Computed values

gas-phase ion-pair formation e⁻ + Al(OiPr)2 → Al(OiPr)⁺ + OiPr⁻ + e⁻ by PBE0-D3(BJ)//ωB97X-D3(BJ) (remark: not checked against measurements) -> thermochemical threshold energy at 0 K 9.58 eV
gas-phase ion-pair dissociation e⁻ + RhFCl → RhCl⁺ + F⁻ + e⁻ by CCSD(T)//ωB97X-D3(BJ) (remark: not checked against measurements) -> thermochemical threshold energy at 0 K 9.66 eV
gas-phase dissociative electron attachment e⁻ + As(vinyl) → As + C2H3⁻ by B2GP-PLYP-D3(BJ)//ωB97X-D3(BJ) (remark: not checked against measurements) -> thermochemical threshold energy at 0 K 2.23 eV
gas-phase dissociative ionization e⁻ + BMe2(OSiMe3) → BMe2 + OSiMe3⁺ (rearranged) + 2 e⁻ by PBE0-D3(BJ)//ωB97X-D3(BJ) (remark: not checked against measurements) -> thermochemical threshold energy at 0 K 12.24 eV
gas-phase electron-impact dissociative ionization ZrBr3 + e⁻ → Br⁺ + ZrBr2 + 2e⁻ by CCSD(T)//ωB97X-D3(BJ) (remark: not checked against measurements) -> thermochemical threshold energy at 0 K 16.25 eV
the gas-phase dissociative electron attachment e⁻ + CF3CN → CF2CN + F⁻, parent molecule: trifluoroacetonitrile by r2SCAN-D4//ωB97X-D3(BJ) (remark: not checked against measurements) -> thermochemical threshold energy at 0 K 1.49 eV
the gas-phase dissociative electron attachment e⁻ + SnH2Me → SnHMe⁻ + H by CCSD(T)//ωB97X-D3(BJ) (remark: not checked against measurements) -> thermochemical threshold energy at 0 K 1.03 eV
electron-attachment-induced cleavage of vapor-phase WOS2 into neutral WS2 and the atomic oxygen anion by PBE0-D3(BJ)//ωB97X-D3(BJ) (remark: not checked against measurements; a ground state's spin is unsure) -> thermochemical threshold energy at 0 K 4.98 eV